Computed values

With r²SCAN+rVV10, we obtain for perovskite (SrTiO3)_8 containing 7 substitutional Ca at Sr positions (one quasi-random cell, stress-free, space group Pm) (remark: not checked against measurements) an effective coordination number of Sr of 8.8, a largest displacement of Sr from its ideal site of 0.12 Å, a mean bond length of Ti of 1.953 Å, a shortest bond of Ti of 1.917 Å, an effective coordination number of Ti of 6 and a largest displacement of Ti from its ideal site of 0.05 Å.

Calculations on perovskite (SrTiO3)_4 containing 1 substitutional Ba at Sr positions ((001) film clamped to the lattice of LaNiO3, space group Cmm2) with r²SCAN+rVV10 (remark: not checked against measurements; for one orientation of the dopants) yield an effective coordination number of Sr of 11.2, a largest displacement of Sr from its ideal site of 0.15 Å, a mean bond length of Ti of 1.913 Å, a shortest bond of Ti of 1.831 Å, an effective coordination number of Ti of 5.4 and a largest displacement of Ti from its ideal site of 0.22 Å.